Calculated properties

A freestanding (001) thin film (t = 1.14 nm) of tantalum phosphide (TaP) (I4$_1$md) (non-symmetric slab, 8 layers of atoms, tantalum-terminated upper face decorated with ordered chlorine adatoms at an areal density of 9 nm⁻²) was studied in r2SCAN meta-GGA, where its Cl height above the topmost atom of the film equals 1.88 angstrom and its shortest Cl–Ta adsorbate–substrate distance equals 2.51 angstrom.